Simulation summary

crystal; space group; functional; shear modulus [GPa]; Young's modulus [GPa]
BaMnGe; P4/nmm; r2SCAN; 23.3; 56